* Ti$_{8}$Al (space group I4/mmm, #139), (001) surface, 7.9 Å thick layer: PBEsol N(E) within ~0.2 eV of E$_{F}$ 1.565 states/eV per atom
* Y$_{8}$As$_{4}$P$_{3}$S (space group R$\bar{3}$m, #166), substitutional Se impurity at the P site (SeP), on 1 of 6 sublattice sites: r²SCAN cell parameter a 8.122 angstrom, lattice parameter c 19.86 angstrom, average distance from the dopant site to its 6 nearest neighbors 2.925 angstrom, change in cell volume per atom 0.271 %
* Sn2GeSi (space group Pm), (010) surface, 14.8 Å film, hydrogen-capped: N12 E$_{vac}$ − E$_{CBM}$ 3.56 eV
* CuF$_{3}$, 2D form: HSE06 (remark: doubtful: two programs disagree under PBEsol) calculated E$_{gap}$ (HOMO-LUMO) 3.782 eV
* Ta$_{3}$GeN (space group Cmcm, #63): HISS N(E) within ~0.4 eV of E$_{F}$ 0.307 states/eV per atom
* CuAl2-type FeGe$_{2}$, substitutional Pb impurity at the Ge site (PbGe), on 1 of 16 sublattice sites: LDA N(E) within ~0.4 eV of E$_{F}$ 0.564 states/eV per atom, spin polarization P close to the Fermi level -20.65 %, total spin moment m$_{s}$ of the cell 11.58 Bohr magnetons, maximum local spin moment 1.686 Bohr magnetons
* EuAgSeF, (101) slab, ca. 11 Å thick, outermost selenium exchanged for sulfur: HSE06 (remark: doubtful) E$_{vac}$ − E$_{CBM}$ 3.49 eV
* Ti6Co5 (space group Cmmm), neutral Ti interstitial, 33-atom cell, Ti-rich: r²SCAN (remark: doubtful: it includes the strain energy of another functional's geometry) formation energy 0.33 eV